First-principles data

At the DFT-r2SCAN level, orthorhombic B10CoSr2 (Pbam) shows a Co quadrupolar coupling magnitude of 110 MHz and a highest ν_NQR(Co) of 23.5 MHz.